First-principles data

Lu3CuO6 (P-1), -1.5% [010] uniaxial strain; r2SCAN meta-GGA; strain-induced change in total energy: 2.945 meV/atom; uniaxial stress (tension positive): -4.744 GPa